DFT results

Calculations on Ni<sub>6</sub>Ga<sub>2</sub>Al in C2/m with WC (remark: doubtful: it includes the strain energy of another functional's geometry) yield a formation enthalpy of -0.3 eV atom⁻¹. With HSE06, we obtain for Ga3AlBP5 in R3m a formation enthalpy of -0.4 eV atom⁻¹. With PBEsol, we obtain for CdCeCu2 in P63/mmc a magnetization M of 0.0 Bohr magnetons per atom. With HSE06, we obtain for Ge2Si in I4/mmm (started as MoSi2 type) (remark: doubtful: it includes the strain energy of another functional's geometry) a formation enthalpy of 0.6 eV atom⁻¹.